tetragonal BiAlAu6 (space group P4/mmm) by r2SCAN meta-GGA -> 6p-projected electron count per Bi site in the occupied bands 3.2, barycentre of the filled part of the Bi 6p band referenced to the Fermi energy -3.27 eV
tetragonal GaPd2Mg2Sc5 (space group P4/mbm) by r2SCAN meta-GGA -> 3d-projected electron count per Sc site in the occupied bands 1.9, barycentre of the filled part of the Sc 3d band referenced to the Fermi energy -1.62 eV, 4d-projected electron count per Pd site in the occupied bands 9.3, barycentre of the filled part of the Pd 4d band referenced to the Fermi energy -3.99 eV, 4s-projected electron count per Ga site in the occupied bands 1.3, barycentre of the filled part of the Ga 4s band referenced to the Fermi energy -6.42 eV
monoclinic EuSO5H (space group P21/c) by r2SCAN meta-GGA -> 5d-projected electron count per Eu site in the occupied bands 1.1, centre of gravity of the occupied Eu 5d states with respect to the top of the valence band -3.63 eV, 4f-projected electron count per Eu site in the occupied bands 6.2, centre of gravity of the occupied Eu 4f states with respect to the top of the valence band -0.96 eV, 1s-projected electron count per H site in the occupied bands 0.3, centre of gravity of the occupied H 1s states with respect to the top of the valence band -4.84 eV
Sc5SbSe4 (space group Immm) by r2SCAN meta-GGA -> 3d-projected electron count per Sc site in the occupied bands 1.9, barycentre of the filled part of the Sc 3d band referenced to the Fermi energy -3.17 eV, 5s-projected electron count per Sb site in the occupied bands 1.6, barycentre of the filled part of the Sb 5s band referenced to the Fermi energy -10.36 eV, 5p-projected electron count per Sb site in the occupied bands 4.0, barycentre of the filled part of the Sb 5p band referenced to the Fermi energy -3.27 eV
Ca2Co2CP2 (space group C2/m) by r2SCAN meta-GGA -> 3d-projected electron count per Co site in the occupied bands 7.9, barycentre of the filled part of the Co 3d band referenced to the Fermi energy -2.79 eV, 2p-projected electron count per C site in the occupied bands 3.4, barycentre of the filled part of the C 2p band referenced to the Fermi energy -4.08 eV, 3p-projected electron count per P site in the occupied bands 4.2, barycentre of the filled part of the P 3p band referenced to the Fermi energy -3.92 eV
Ba3TiIr2O9 (space group P63/mmc) by r2SCAN meta-GGA -> 2p-projected electron count per O site in the occupied bands 5.0, barycentre of the filled part of the O 2p band referenced to the Fermi energy -3.99 eV
orthorhombic AlZn2AgBa2 (space group Ibam) by r2SCAN meta-GGA -> 5p-projected electron count per Ba site in the occupied bands 6.0, barycentre of the filled part of the Ba 5p band referenced to the Fermi energy -14.06 eV, 4d-projected electron count per Ag site in the occupied bands 9.9, barycentre of the filled part of the Ag 4d band referenced to the Fermi energy -4.90 eV, 3d-projected electron count per Zn site in the occupied bands 10, barycentre of the filled part of the Zn 3d band referenced to the Fermi energy -7.23 eV
LaCo (space group R-3m) by r2SCAN+rVV10 -> 5d-projected electron count per La site in the occupied bands 2.3, barycentre of the filled part of the La 5d band referenced to the Fermi energy -1.65 eV, 4f-projected electron count per La site in the occupied bands 0.1, barycentre of the filled part of the La 4f band referenced to the Fermi energy -1.47 eV, 3d-projected electron count per Co site in the occupied bands 7.7, barycentre of the filled part of the Co 3d band referenced to the Fermi energy -2.51 eV
orthorhombic CoMnB (space group Fmmm) by r2SCAN meta-GGA -> 3d-projected electron count per Mn site in the occupied bands 5.8, barycentre of the filled part of the Mn 3d band referenced to the Fermi energy -2.96 eV, 3d-projected electron count per Co site in the occupied bands 7.7, barycentre of the filled part of the Co 3d band referenced to the Fermi energy -2.80 eV, 2p-projected electron count per B site in the occupied bands 2.8, barycentre of the filled part of the B 2p band referenced to the Fermi energy -5.00 eV
HfGa3Al2 (space group Cmmm) by r2SCAN meta-GGA -> 3p-projected electron count per Al site in the occupied bands 1.9, barycentre of the filled part of the Al 3p band referenced to the Fermi energy -4.75 eV
orthorhombic Pd2La2Si (space group Immm) by r2SCAN meta-GGA -> 3p-projected electron count per Si site in the occupied bands 3.0, barycentre of the filled part of the Si 3p band referenced to the Fermi energy -2.44 eV
rhombohedral TaHSeS (space group R3m) by r2SCAN+rVV10 -> 5d-projected electron count per Ta site in the occupied bands 3.8, 1s-projected electron count per H site in the occupied bands 1.0, centre of gravity of the occupied H 1s states with respect to the top of the valence band -6.30 eV, 4p-projected electron count per Se site in the occupied bands 4.3, centre of gravity of the occupied Se 4p states with respect to the top of the valence band -2.53 eV, 3p-projected electron count per S site in the occupied bands 4.4
C16H28MnN10O10 (space group P-1) by r2SCAN+rVV10 -> 3d-projected electron count per Mn site in the occupied bands 5.2, centre of gravity of the occupied Mn 3d states with respect to the top of the valence band -1.71 eV, 2p-projected electron count per C site in the occupied bands 2.5, centre of gravity of the occupied C 2p states with respect to the top of the valence band -6.73 eV, 2p-projected electron count per O site in the occupied bands 4.9, centre of gravity of the occupied O 2p states with respect to the top of the valence band -5.48 eV
tetragonal Sn6Ir4Zr (space group I-42m) by r2SCAN meta-GGA -> 4d-projected electron count per Zr site in the occupied bands 2.8, barycentre of the filled part of the Zr 4d band referenced to the Fermi energy -2.61 eV, 5d-projected electron count per Ir site in the occupied bands 8.2, barycentre of the filled part of the Ir 5d band referenced to the Fermi energy -3.44 eV, 5s-projected electron count per Sn site in the occupied bands 1.4, barycentre of the filled part of the Sn 5s band referenced to the Fermi energy -8.37 eV
CsRbTiTe3 (space group C2/m) by r2SCAN+rVV10 -> 5s-projected electron count per Te site in the occupied bands 1.8, centre of gravity of the occupied Te 5s states with respect to the top of the valence band -9.91 eV, 5p-projected electron count per Te site in the occupied bands 4.8, centre of gravity of the occupied Te 5p states with respect to the top of the valence band -1.34 eV
orthorhombic Ba2SiS (space group Cmcm) by r2SCAN+rVV10 -> 5p-projected electron count per Ba site in the occupied bands 6.0, barycentre of the filled part of the Ba 5p band referenced to the Fermi energy -14.17 eV, 3p-projected electron count per Si site in the occupied bands 3.6, barycentre of the filled part of the Si 3p band referenced to the Fermi energy -2.17 eV, 3p-projected electron count per S site in the occupied bands 5.5, barycentre of the filled part of the S 3p band referenced to the Fermi energy -3.71 eV